When substitutional vanadium on the antimony site in stibnite (Sb2S3) (at the 4c position, 5 × S at ⟨d⟩ = 2.70 Å) is calculated with r²SCAN+rVV10, the distance from the V atom to its nearest neighbour, S (charge +2) is 2.10 Å, the displacement of the V atom from the lattice site (charge +2) is 0.72 Å, the distance from the V atom to its nearest neighbour, S (charge +1) is 2.12 Å, the displacement of the V atom from the lattice site (charge +1) is 0.73 Å, the distance from the V atom to its nearest neighbour, S (charge 0) is 2.34 Å and the displacement of the V atom from the lattice site (charge 0) is 0.35 Å.